Li4SeS (P4/mmm) by SCAN => energy of mixing from Li2S and Li2Se in the Fm-3m structure 6.729 meV/atom